Co₃Ni₄Cu (P2/m) by HSEsol -> average DOS within approximately ±0.4 eV of the Fermi level 0.294 states/eV per atom, near-E_F spin polarization -28.21 %, highest spin moment of any atom 2.139 μ_B
SrMg₂Rh (R3m), neutral rhodium on the magnesium site (Rh_Mg) (site 2 of 2), periodic cell with 32 atoms by HSE -> average DOS within approximately ±0.4 eV of the Fermi level 0.445 states/eV per atom
Ba₃Ca (Fm3̄m), neutral barium vacancy (V_Ba) (next to 4 Ba and 4 Ca), periodic cell with 32 atoms by r²SCAN -> average DOS within approximately ±0.4 eV of the Fermi level 1.504 states/eV per atom
Ca₂Y₃S₆ (C2/m), neutral calcium vacancy (V_Ca), periodic cell with 33 atoms by r²SCAN -> average DOS within approximately ±0.4 eV of the Fermi level 0.161 states/eV per atom
RhCu₂Zn₅ (C2/m), neutral rhodium on the zinc site (Rh_Zn) (next to 4 Cu, 2 Rh and 6 Zn), periodic cell with 32 atoms by r²SCAN -> average DOS within approximately ±0.4 eV of the Fermi level 0.297 states/eV per atom
MgSc₂Ru₄Al (P4/mmm), neutral aluminum vacancy (V_Al), periodic cell with 32 atoms by GGA-PBEsol -> average DOS within approximately ±0.4 eV of the Fermi level 0.849 states/eV per atom
Sr₂Au₃Zn₄Sn (P4̄m2), neutral zinc vacancy (V_Zn) (site 2 of 3), periodic cell with 30 atoms by rev-vdW-DF2 -> average DOS within approximately ±0.4 eV of the Fermi level 0.420 states/eV per atom
L12 Fe3Ga (Pm-3m), Ti substituting for Ga, 11.1% Ti by GGA-PBEsol (remark: doubtful) -> average DOS within approximately ±0.4 eV of the Fermi level 0.768 states/eV per atom, near-E_F spin polarization -23.91 %, net spin magnetic moment per cell 59.5 μ_B, highest spin moment of any atom 2.312 μ_B
L12 Ag₃In, nickel replacing silver (Ni_Ag), 1 out of 24 by r²SCAN (remark: doubtful) -> average DOS within approximately ±0.4 eV of the Fermi level 0.331 states/eV per atom
Hf₂TiV₂S₁₀ (P3̄m1), bismuth replacing vanadium (Bi_V), 1 out of 6 by rVV10 (remark: doubtful: the cells may differ in a second way, such as a distortion that only some of them made, so their differences needn't come from the stated change) -> average DOS within approximately ±0.4 eV of the Fermi level 0.356 states/eV per atom, near-E_F spin polarization 62.46 %, highest spin moment of any atom 1.246 μ_B
Y₃AgGa₁₂ (P4/mmm), neutral silver on the yttrium site (Ag_Y) (site 1 of 2), periodic cell with 32 atoms by r²SCAN -> average DOS within approximately ±0.4 eV of the Fermi level 0.345 states/eV per atom
ZrP (R3m), neutral zirconium self-interstitial (Zrᵢ), periodic cell with 28 atoms by GGA-PBEsol -> average DOS within approximately ±0.4 eV of the Fermi level 0.365 states/eV per atom
La₂Ni (C2/m), neutral oxygen at an interstitial site (Oᵢ), periodic cell with 30 atoms by r²SCAN -> average DOS within approximately ±0.4 eV of the Fermi level 1.059 states/eV per atom
Zr₂Ir₃Ni₃ (Pmmm), cobalt replacing nickel (Co_Ni) (next to 6 Ir, 2 Ni and 4 Zr), 1 out of 12 by GGA-PBEsol -> average DOS within approximately ±0.4 eV of the Fermi level 0.820 states/eV per atom
NbRu₅NiAl₅ (I4̄m2) by r²SCAN -> average DOS within approximately ±0.4 eV of the Fermi level 0.422 states/eV per atom
Ti5In11 (P4mm), Sn substituting for In (site 1 of 7), 1 in 22 by r2SCAN+SOC -> average DOS within approximately ±0.4 eV of the Fermi level 0.510 states/eV per atom
ZrPt2S2Te4 (P3m1), P substituting for S (site 2 of 2), 1 in 8 by r2SCAN+rVV10 -> average DOS within approximately ±0.4 eV of the Fermi level 0.280 states/eV per atom
Ca₂Zn₃GaGe₄ (C222), cadmium replacing zinc (Cd_Zn) (4-fold site), 1 out of 9 by HISS -> average DOS within approximately ±0.4 eV of the Fermi level 0.160 states/eV per atom
Hf3TaFe4 (P4/mmm), neutral Hf-on-Fe antisite (14-fold site), 32-atom cell by r²SCAN (remark: doubtful) -> average DOS within approximately ±0.4 eV of the Fermi level 0.615 states/eV per atom, near-E_F spin polarization 17.12 %, net spin magnetic moment per cell 7.235 μ_B, highest spin moment of any atom 1.692 μ_B
W₃SnS₇Se (P3m1) by rev-vdW-DF2 -> average DOS within approximately ±0.4 eV of the Fermi level 0.077 states/eV per atom
Zr₃NiCu₂Al₃ (P6̄2m) by GGA-PBEsol -> average DOS within approximately ±0.4 eV of the Fermi level 0.593 states/eV per atom
Pt3Ge2 (Cmcm), Sc substituting for Ge (7-fold site), 1 in 12 by r²SCAN -> average DOS within approximately ±0.4 eV of the Fermi level 0.372 states/eV per atom
Ti₃NbN (R3̄m), tungsten replacing niobium (W_Nb), 1 out of 7 by GGA-PBEsol -> average DOS within approximately ±0.4 eV of the Fermi level 0.667 states/eV per atom
LaYRh₄Si₄ (P4/mmm), neutral yttrium vacancy (V_Y), periodic cell with 40 atoms by GGA-PBEsol -> average DOS within approximately ±0.4 eV of the Fermi level 0.455 states/eV per atom
SrIr₂Si₂ (I4/mmm), neutral silicon vacancy (V_Si), periodic cell with 45 atoms by r²SCAN -> average DOS within approximately ±0.4 eV of the Fermi level 0.308 states/eV per atom
face-centered cubic Pd, substitutional titanium dopant (Ti_Pd), 1 out of 27 by HSE -> average DOS within approximately ±0.4 eV of the Fermi level 1.132 states/eV per atom
Ti₄RuNi₃ (P4/mmm), molybdenum replacing ruthenium (Mo_Ru), 1 out of 4 by r²SCAN -> average DOS within approximately ±0.4 eV of the Fermi level 1.118 states/eV per atom
Ba₅Sr₄Ca₄ (P1̄), neutral calcium vacancy (V_Ca) (site 1 of 2), periodic cell with 26 atoms by r²SCAN -> average DOS within approximately ±0.4 eV of the Fermi level 1.400 states/eV per atom
β-W-type Nb₃In, tungsten replacing indium (W_In), 1 out of 8 by r²SCAN -> average DOS within approximately ±0.4 eV of the Fermi level 1.106 states/eV per atom
La2Ir4GeSi3 (P-4m2), neutral Ir interstitial, 30-atom cell by r²SCAN -> average DOS within approximately ±0.4 eV of the Fermi level 0.402 states/eV per atom
IrCu₂Al₄ (Cmmm) by LDA -> average DOS within approximately ±0.4 eV of the Fermi level 0.228 states/eV per atom
LaCuGa (P31m), neutral hydrogen at an interstitial site (Hᵢ), periodic cell with 27 atoms by GGA-PBEsol -> average DOS within approximately ±0.4 eV of the Fermi level 0.536 states/eV per atom